crystal & case & theory & remark & harmonic O-H stretching frequency [1/cm] & oxygen–hydrogen bond length [angstrom] & Bader charge on H [e] \\
\hline
H interstitial defect in a low-density amorphous InGaZnO4 network (5.53 g cm⁻³) & charge: +1, species: hydroxyl, metal neighbors of O: Zn 2.01 Å, Ga 2.08 Å, In 2.26 Å, H to next O: 1.73 Å & r2SCAN & a learned potential made the glass; this method's wavenumbers just missed their lab check & 3200 & 0.993 & 0.62 \\